Mg<sub>3</sub>CO (Cmme), under 4 GPa pressure; GGA-PBE; d<sub>max</sub> from O to its first coordination shell: 2.364 Å; change in cell volume: -4.903 %
Zn<sub>2</sub>PbBi (Pm); GGA-PBE; minimum first-shell coordination distance d<sub>min</sub> of Bi: 3.031 Å; d<sub>max</sub> from Bi to its first coordination shell: 3.167 Å
YScN<sub>2</sub> (P4/mmm); DFT-LDA; Hill shear modulus: 149.7 GPa; modulus of elasticity (Hill average): 359.4 GPa; stiffness matrix element C11: 395.1 GPa; stiffness matrix element C12: 107.5 GPa; stiffness matrix element C13: 95.07 GPa; stiffness matrix element C33: 412.7 GPa
NaBiTi<sub>2</sub>O<sub>6</sub> (sodium bismuth titanate) (P4/mmm); DFT-LDA (remark: doubtful: it includes the strain energy of another functional's geometry); E<sub>f</sub>: -2.69 eV/atom
Fe<sub>2</sub>PCl, two-dimensional (2D) nanosheet, uniaxial ε = -1% along the shortest lattice translation; GGA-PBEsol (remark: doubtful: the cells may differ in a second way, such as a distortion that only some of them made, so their differences needn't come from the stated change); density of states N(E) averaged over approximately E<sub>F</sub> ± 0.2 eV: 0.731 states/eV per atom; spin polarization ratio near the Fermi energy: -7.40 %; largest single-site spin moment (m<sub>max</sub>): 2.141 μB; energy difference ΔE with respect to the unstrained lattice: -2.419 meV per atom; uniaxial stress as force per unit width (positive for tension): 1.196 N/m
NbAs (niobium arsenide) (I4<sub>1</sub>md); PET-OMat-S+D3(BJ) (machine-learned potential); frequency of the lowest Γ-point optical mode (negative values denote imaginary frequencies): 150.3 1/cm
Sn<sub>4</sub>SSe<sub>2</sub>Te (Pm); rev-vdW-DF2; cell volume per atom: 28.1 Å^3/atom
Nb<sub>2</sub>SeTe<sub>3</sub> (P3m1); optB88-vdW; density of states N(E) averaged over approximately E<sub>F</sub> ± 0.2 eV: 1.085 states/eV per atom